At the r2SCAN level, Zn-on-Hf substitutional defect near the amorphous HfO₂/amorphous InGaZnO₄ heterointerface (within a-HfO₂, 5.5 Å beyond interface 2, first shell of 7 O) (remark: one site in one model; shallow levels aren't counted) shows a thermodynamically stable charge state with EF at the valence band maximum of amorphous InGaZnO₄ of 0.00 e and a stable charge state at the CBM of amorphous InGaZnO₄ of -2 e.